At the r2SCAN meta-GGA level, the neutral point defect V_Al in zinc aluminum selenide (ZnAl2Se4) (P-42m) (56-site supercell, all Δμ = 0 relative to the elemental phases) shows an energy of formation of 4.60 eV.

According to r2SCAN meta-GGA, the neutral point defect O_i in Al3CrO8Zn2 (R-3m) (supercell of 28 atoms) has a max. displacement of host atoms of 0.867 angstrom.

According to MEAM (force field), the (0001) face of 9R lithium (slab thickness = 14.9 Å) has a specific surface energy of 0.37 J m⁻².

According to MS-B86bl, the (001) face of SiSn (P4322) (H-terminated 5.9 Å slab) has a calculated minimum direct energy gap of 2.104 eV.

According to mBEEF, the (110) face of Al4ScY3 (P4/mmm) (slab thickness = 12.4 Å) (remark: doubtful: it includes the strain energy of another functional's geometry) has a specific surface energy of 1.11 J m⁻².

According to MVS, the (100) face of GaNiV4 (Cmmm) (slab thickness = 7.8 Å) has a density of states within about 0.2 eV of the Fermi energy of 0.962 states/eV per atom.

According to DFT (PBEsol), a neutral Li interstitial in Ba2Zr6O13 (C2/m) (42-atom cell, from the pure elements) has an energy of formation of 0.28 eV.

At the optPBE-vdW level, the neutral point defect V_Te (site 5 of 6) in Ge6SSnTe6 (Cm) (supercell of 42 atoms) shows a total spin moment m_s of the cell of 0.000 μB and a highest spin moment of any atom of 0.000 μB.

According to DFT (PBEsol), a (11-20) film of KZnP (about 10 Å thick (on the ordered crystal's own axes)) has an electron affinity (EA) of 2.59 eV.

At the r2SCAN meta-GGA level, the neutral point defect V_Mg in Au6MgPt (C2/m) (32-site supercell, all Δμ = 0 relative to the elemental phases) shows an energy of formation of 2.67 eV.

According to PET-OMAD-S (machine-learned potential), HgMg3Se4 (Cm) has an atomic volume of 26.8 A^3/atom.

According to GFN1-xTB (tight binding), AlGa2In3N6 (R3) has a single-crystal elastic constant C44 of 30.06 GPa, a Poisson's ratio (Hill) of 0.313 and an empirical Vickers hardness estimate of 5.504 GPa.